| Compound | Symmetry | Case | Functional | Remark | Substitution energy [eV] |
|---|---|---|---|---|---|
| Sn₂Ge₅ | Cm, #8 | substitutional P impurity at the Ge site (PGe) (site 3 of 10), 1 in 30 | HSE06 | doubtful | 0.3 |
| chalcopyrite AgAlSe2 | I-42d | Ti substituting for Al, 1 in 10 | r²SCAN | - | 0.0 |
| Al₄PAsSb₂ | Amm2, #38 | substitutional Si impurity at the P site (SiP), 1 in 4 | PBEsol | - | 1.8 |
| CaGa₂As₂O₇ | R32, #155 | substitutional N impurity at the O site (NO) (2-fold site), 1 in 21 | HSE06 | - | 4.8 |